Calculated properties

* amorphous gallium zinc oxide with an atomic Ga:Zn ratio of 1:1, interstitial H (charge +1): r2SCAN (remark: not checked against measurements; a learned potential made the glass; without the cell's charged background, about 0.2 eV higher per unit of positive charge; with the core hole its sign may differ; some sites include a lasting rearrangement of the glass) average over 7 defect sites of the mean initial-state O 1s core-level binding-energy shift of non-hydroxyl O atoms within 4 Å of the defect, relative to the same atoms without the defect 0.13 eV, initial-state O 1s binding energy shift (averaged over non-hydroxyl O within 4 Å of the defect, relative to the same atoms in the defect-free structure, minimum of 7 sites) 0.03 eV, initial-state O 1s BE shift (avg. over non-OH O within 4 Å of the defect vs. same atoms without it, max. of 7 sites) 0.25 eV
* α-cristobalite SiO2(101) with 4.9 single silanols per nm², N atom (in C6H19GaN3; bonded to 2 C and Ga; accepting an H bond from O) of reacted Ga(NMe2)3 (turned into C6H19GaN3 (with H from the slab, on O)), coverage 0.61 per nm²: HSE06 ΔSCF on r2SCAN+rVV10 geometries (remark: its lab check passed, but had no case like this; other products may be lower) N 1s core-electron binding energy (CEBE) from the adsorbate-free substrate's vacuum level on a scale anchored to one measured line 404.40 eV
* aqueous oxidation of the Si-H bond of SiH-H on an edge of a ten-atom cage cut from silicon and capped with H, as on a (100) face (a cluster model of silicon) by HO2⁻, multistep oxidation in 1 M etchant with 3 extra explicit solvent waters: ωB97M-V/SMD//B3LYP-D4 (remark: this method missed its lab check; probably too high, as this functional overestimates saddles with a long O-O bond) contribution of the gas-phase electronic energy to Δ‡G at T = 25 °C -64.3 kJ mol⁻¹, implicit solvation contribution to the free energy barrier at 25 °C 88.4 kJ mol⁻¹, ΔZPVE term in ΔG‡ (25 °C) 1.0 kJ mol⁻¹, thermal enthalpy part of the Gibbs energy barrier at 25 °C 2.0 kJ mol⁻¹, activation entropy term −TΔS‡ at 25 °C 50.0 kJ mol⁻¹
* PbPt2O4 (P-1), r2SCAN structure, axes a < b < c: HSE06 ρλ product (constant mean free path, from the direction-averaged conductivity) 31.1 ×10⁻¹⁶ Ω m²
* HfClBr → HfBr + Cl (gas phase): r2SCAN-D4//ωB97X-D3(BJ) (remark: not checked against measurements) bond strength (BDE, 0 K) 5.44 eV
* baddeleyite-type hafnium oxide, Fe interstitial (Fe$_{\mathrm{i}}$), charge +2, spin 2, about Ci symmetry, nucleus: O with 1 Fe at 1.94 Å and 3 Hf at 2.16 to 2.21 Å, 1.94 Å from the atom with the most spin, mean of 2 alike: HSE06 isotropic ¹⁷O hyperfine constant A$_{iso}$ -11.0 MHz, electron–nuclear dipolar coupling constant T for ¹⁷O (A∥ = A$_{iso}$ + 2T) -1.60 MHz, ¹⁷O quadrupole coupling constant 2.00 MHz, η 0.32, spin density integrated over the atom's Voronoi cell 0.095 electrons, s-projected spin magnetization within the atom's PAW sphere 0.005 electrons
* Cu_W substitutional defect in amorphous W$_{50}$Si$_{20}$N$_{30}$, averaged over the different sites: PBEsol on r2SCAN geometries (remark: not checked against measurements; a learned potential made the glass; the glass settled further at some sites; some hops differ from the host atom's; sites were chosen for an easy hop of the host's atom) energy gained on bringing a W vacancy from far away to a neighbouring site 0.35 eV, E$_{a}$(vacancy hop) − E$_{a}$(W self-hop), from barrier difference minus vacancy binding -1.50 eV
* non-crystalline HfSiO$_{4}$, reaction Hf-O + H2 → Hf-H + H-O of one molecule with one Hf-O bond, a single typical 2.06 Å bond between the attacked Hf (bound to 6 O) and the leaving O (bound to 3 Hf, angles to the bond 111° and 115°): r2SCAN on r2SCAN+rVV10 geometries (remark: barely checked against measurements; a learned potential made the glass; other bonds change too; probably about 0.2 eV too low, to judge by coupled cluster on molecules; the search is unsure in glasses with a metal; the attacked bond doesn't fully break) energy of the activated complex relative to the free gas and the bare glass 1.75 eV, activation energy relative to the molecule's lowest-energy state next to the bond 1.67 eV